crystal, symmetry, method, remark, mixing energy relative to MoS2 and NbS2 in the R3m structure [meV per atom]
monoclinic NbMoS4, Pm, HSE06+D3(BJ), doubtful: the cell and its end members may not have kept one structure, 8.700